Computed values

crystal	symmetry	system	theory	result
PrPd3Au2	P6/mmm, hexagonal	-	r2SCAN	average volume per atom 19.3 Å3/atom
Cs6BaBr8	R-3, rhombohedral	-	r2SCAN+rVV10	crystal density 3.91 g cm⁻³; decomposition energy ΔE_d (compound minus competing phases) 52 meV atom⁻¹; cohesion energy 3.36 eV atom⁻¹
Mg2VO3	P-3m1, trigonal	(10-12) facet, on: anion, u: V 0	r2SCAN+U with 0 eV on V	energy of adsorption E_ad of H bound to an anion 1.74 eV
Ti2VO5	Cc, monoclinic	-	r2SCAN+U	average volume per atom 10.7 Å3/atom
K2CuCl5	I4mm, tetragonal	-	r2SCAN+rVV10	crystal density 2.54 g cm⁻³; decomposition energy ΔE_d (compound minus competing phases) 38 meV atom⁻¹; cohesion energy 3.03 eV atom⁻¹
In9SnTe6	I4/m, tetragonal	-	r2SCAN+rVV10	shear modulus G 17 GPa; Young's modulus 42 GPa
Mn5Co6Al	P-3m1, trigonal	-	r2SCAN	bulk modulus 204 GPa
CuMg2GaS4	Pmn21, orthorhombic	-	r2SCAN	net magnetization 0.00 μ_B/atom